Within HSE06 hybrid DFT, a defect pair of Mg replacing Al and B replacing Al (MgAl–BAl) in w-aluminum nitride (charge +1, spin 1, about Cs symmetry, nucleus: N with 3 Al at 1.89 to 1.92 Å, with the most spin) is found to have a ¹⁴N principal hyperfine coupling constant (smallest in magnitude) of -5.84 MHz, a ¹⁴N HFC principal value Aii (second largest in magnitude) of -5.97 MHz, an A(¹⁴N) principal value (largest in magnitude) of 49.6 MHz and a core spin-polarisation contribution to the ¹⁴N Fermi contact term of -18.4 MHz.

A defect pair of B on the N site and Al replacing B (BN–AlB) in hexagonal boron nitride (at the measured lattice, charge +3, spin 1/2, about Cs symmetry, nucleus: N with 4 B at 1.54 to 1.57 Å, 1.57 Å from the atom with the most spin) was studied in HSE06 hybrid DFT, where its ¹⁴N principal hyperfine coupling constant (smallest in magnitude) equals 2.76 MHz, its ¹⁴N HFC principal value Aii (second largest in magnitude) equals 3.06 MHz, its A(¹⁴N) principal value (largest in magnitude) equals 7.91 MHz and its core spin-polarisation contribution to the ¹⁴N Fermi contact term equals -0.66 MHz.